Simulation summary

Calculations on a sheet of ordered W$_{0.5}$Mo$_{0.5}$S$_{1.25}$Se$_{0.75}$ with PBEsol (remark: doubtful) yield a VBM depth below vacuum of 5.35 eV. With PET-OMat-S (machine-learned potential), we obtain for a neutral N vacancy defect (v$_{\mathrm{N}}$) (site 1 of 3) in NbMo$_{3}$CN$_{3}$ [No. 156] (32-site supercell, all Δμ = 0 relative to the elemental phases) an E$_{form}$ of 1.49 eV. Calculations on a neutral Ti vacancy defect (v$_{\mathrm{Ti}}$) in antiferrodistortive SrTiO$_{3}$ (40-atom supercell) with HSEsol (remark: doubtful) yield a total magnetic moment per cell of 4 μB. Experiment gives CdCr2S4 (Fd-3m) an optical gap of 1.6 eV (spinel, 298 K). Calculations on CdCr$_{2}$S$_{4}$ thiospinel with r2SCAN+rVV10 yield a calculated electronic band gap of 1.28 eV. When Pb3O4 (P42/mbc) is measured, the formation enthalpy is -718.4 kJ/mol (298.15 K). With PBE, we obtain for Pb3O4 [P42/mbc] (remark: doubtful: it includes the strain energy of another functional's geometry) a formation energy per atom of -0.99 eV atom⁻¹. With rSCAN, we obtain for a neutral Sn antisite on the Ge site (Sn$_{\mathrm{Ge}}$) (next to 1 Ge and 3 Sn) in ordered Sn$_{0.25}$Ge$_{0.75}$ [No. 186] (32-atom supercell) a mean density of states in a window of roughly ±0.4 eV centred on E$_{F}$ of 0.075 states/eV per atom. Calculations on Mg$_{4}$MnO$_{5}$ [No. 166] with LDA yield a largest atomic spin magnetic moment of 4.451 μB. Calculations on a neutral H interstitial in InGaAl4N6 [Cm] (36-atom cell) with PBEsol yield a largest atomic spin magnetic moment of 0.163 μB. Calculations on Se$_{2}$S [No. 5] with PET-OMat-S (machine-learned potential) (remark: doubtful: it includes the strain energy of another functional's geometry) yield a mixing enthalpy (reference states: Se and S, both in space group P3121) of 30.25 meV per atom. Calculations on ordered Sc$_{0.75}$In$_{0.25}$N (010) [No. 12] (film thickness 6.5 Å) with PBE yield a surface energy per unit area of 2.12 J/m². With LDA, we obtain for Ga$_{3}$P$_{2}$As (11$\bar{2}$0) [No. 156] (film thickness 3.9 Å) (remark: doubtful: it includes the strain energy of another functional's geometry) a surface energy per unit area of 0.74 J/m². With RPBE, we obtain for ordered In$_{0.2}$Ga$_{0.8}$Sb (11$\bar{2}$0) [No. 160] (film thickness 4.4 Å) a VBM depth below vacuum of 4.60 eV. With PBE, we obtain for Ca substituting for Sc (site 1 of 2) in Sc2Ga3AlN6 [P3m1] (25% Ca) a calculated gap between the highest occupied and lowest unoccupied levels of 0.000 eV. With LDA, we obtain for Cd5S4Te [R3m] (remark: doubtful: it includes the strain energy of another functional's geometry) a formation energy per atom of -0.58 eV atom⁻¹. With r²SCAN, we obtain for ordered TaAs$_{0.5}$P$_{0.5}$ (010) [No. 44] (film thickness 3.4 Å) (remark: doubtful: it includes the strain energy of another functional's geometry) a surface energy per unit area of 1.87 J/m². When BN (cubic, F-43m) is measured, the electron affinity is -0.3 eV. Calculations on a sheet of BN [P-6m2] (2 layers) with MS2 (remark: doubtful) yield an electron affinity χ of 1.05 eV. Calculations on ordered K$_{0.5}$Rb$_{1.5}$SeBr$_{3}$Cl$_{3}$ [No. 160] with PBE+D3(BJ) (remark: doubtful) yield a reciprocal of the direction-averaged inverse hole effective mass of 1.353 mₑ. Calculations on KCrSb$_{2}$S$_{7}$ [No. 5] with PBE yield a calculated electronic band gap of 0.52 eV. Calculations on a neutral S vacancy (site 2 of 2) in LiHS [Pmc21] (24-atom cell, from the pure elements) with LDA (remark: doubtful: it includes the strain energy of another functional's geometry) yield an E$_{form}$ of 2.50 eV. Calculations on neutral Li at an interstitial site (Li$_{\mathrm{i}}$) in Al$_{6}$N$_{5}$P [No. 156] (36-site supercell, all Δμ = 0 relative to the elemental phases) with PBE (remark: doubtful: it includes the strain energy of another functional's geometry) yield an E$_{form}$ of 1.53 eV. With PBE, we obtain for FeTi$_{2}$S$_{2}$Se$_{2}$ (001) [No. 12] (film thickness 5.2 Å) (remark: doubtful: it includes the strain energy of another functional's geometry) a surface energy per unit area of 1.07 J/m². With PBE0@PBE, we obtain for a neutral O interstitial in Zr3Si3N8 [R3] (28-atom cell) a calculated maximum gap around the Fermi energy of 4.670 eV and a calculated gap between the highest occupied and lowest unoccupied levels of 4.670 eV. With PBEsol, we obtain for Sr$_{2}$TiSnO$_{6}$ [No. 87] a ⟨ε$_{∞}$⟩ of 4.984, a directionally averaged long-wavelength refractive index of 2.233 and a Δn (n$_{e}$ − n$_{o}$) of 0.018. With PBE0@PBE, we obtain for the (11-20) surface of CuPt-ordered In2PAs [R3m] (8.5 Å film) an electron affinity χ of 3.43 eV.